When the band of the O-H stretch of hydrogen-bonded OH bonded to Si (the lower in wavenumber of 2 such; one mode per cell) at the reacting site before the step O-H* + Hf(NEtMe)4 → O-Hf(NEtMe)3* + HNEtMe on amorphous SiO$_2$ with 4.1 OH/nm² (supercell cross-section 1.5 nm²) is calculated with r²SCAN+rVV10 (remark: one small patch, and a learned potential made the glass), the average bond length for the stretching mode is 0.978 angstrom, the k$_∥$ (Cartesian, interatomic, along the bond) is 41.0 eV/Å² and the hydrogen-bonding distance r(H···O) is 1.68 angstrom.